Computed values

According to DFT-r2SCAN, Rb₂PtF₆ (P3̄m1, #164) has an energy separation between the two highest valence bands of 0.00 eV. At the DFT-r2SCAN level, NaLiCd₂Cl₆ (R3, #146) shows an energy separation between the two highest valence bands of 0.00 eV. According to r²SCAN+rVV10, Zn2PdCl6 (C2/c) has an energy separation between the two highest valence bands of 0.00 eV. At the DFT-r2SCAN level, RbSO₃F (Pnma, #62) shows an energy separation between the two highest valence bands of 0.00 eV. According to r²SCAN+rVV10, C13H14Cl2SiZr (P-1) has an energy separation between the two highest valence bands of 0.00 eV. At the r²SCAN+rVV10 level, DyHIBr (R3m, #160) shows an energy separation between the two highest valence bands of 0.05 eV. At the r²SCAN+rVV10 level, TlAcCl (R3̄m, #166) shows an energy separation between the two highest valence bands of 0.11 eV. According to DFT-r2SCAN, Ag2Zn(CO3)2 (R-3) has an energy separation between the two highest valence bands of 0.04 eV. At the DFT-r2SCAN level, Na4H2O (Pbam) shows an energy separation between the two highest valence bands of 0.00 eV. According to r²SCAN+rVV10, Na3RaAs2 (Immm) has an energy separation between the two highest valence bands of 0.00 eV. According to DFT-r2SCAN, CuIrS₂ (P2₁/m, #11) has an energy separation between the two highest valence bands of 0.15 eV. At the r²SCAN+rVV10 level, Ba3InBi3 (P63/m) shows an energy separation between the two highest valence bands of 0.06 eV. According to DFT-r2SCAN, Y₃BiS₆ (P2₁/m, #11) has an energy separation between the two highest valence bands of 0.05 eV. According to r²SCAN+rVV10, AgAuO₂ (C2/m, #12) has an energy separation between the two highest valence bands of 0.37 eV. According to DFT-r2SCAN, KLiYF₅ (P2₁/c, #14) has an energy separation between the two highest valence bands of 0.00 eV. At the r²SCAN+rVV10 level, Ta3TeI3Br4 (P3m1) shows an energy separation between the two highest valence bands of 0.00 eV. At the DFT-r2SCAN level, NaBaUN3 (C2/c) shows an energy separation between the two highest valence bands of 0.51 eV. At the r²SCAN+rVV10 level, Tl2SeS (Fmmm) shows an energy separation between the two highest valence bands of 1.15 eV. According to r²SCAN+rVV10, Rb₆BrCl₅ (C2/m, #12) has an energy separation between the two highest valence bands of 0.00 eV. According to DFT-r2SCAN, Ag2HgF4 (Imma) has an energy separation between the two highest valence bands of 0.07 eV. According to r²SCAN+rVV10, tetragonal TlS (I4/mcm) has an energy separation between the two highest valence bands of 1.20 eV. According to DFT-r2SCAN, LaAc(BO3)2 (C2/c) has an energy separation between the two highest valence bands of 0.45 eV. At the DFT-r2SCAN level, MgCdZn2O4 (I-42m) shows an energy separation between the two highest valence bands of 0.04 eV. According to r²SCAN+rVV10, C₃H₁₀N₁₀O₂ (P1̄, #2) has an energy separation between the two highest valence bands of 0.00 eV. At the DFT-r2SCAN level, K₂Te₄O₉ (P2₁/c, #14) shows an energy separation between the two highest valence bands of 0.00 eV. According to DFT-r2SCAN, Cs2Al2As2O7 (Imm2) has an energy separation between the two highest valence bands of 0.41 eV. At the DFT-r2SCAN level, Cs₂BaCeO₄ (P2/m, #10) shows an energy separation between the two highest valence bands of 0.23 eV. According to r²SCAN+rVV10, C₈H₁₁BF₄N₆O₂ (P1̄, #2) has an energy separation between the two highest valence bands of 0.16 eV. At the DFT-r2SCAN level, Cs₂K₄Be₂O₅ (C2/m, #12) shows an energy separation between the two highest valence bands of 0.03 eV. At the DFT-r2SCAN level, Ca₃SiAs₄ (Pnma, #62) shows an energy separation between the two highest valence bands of 0.00 eV. At the DFT-r2SCAN level, CdZnS₂ (Pna2₁, #33) shows an energy separation between the two highest valence bands of 0.00 eV. According to r²SCAN+rVV10, C₁₁H₁₂ClNO₃ (P1̄, #2) has an energy separation between the two highest valence bands of 0.13 eV.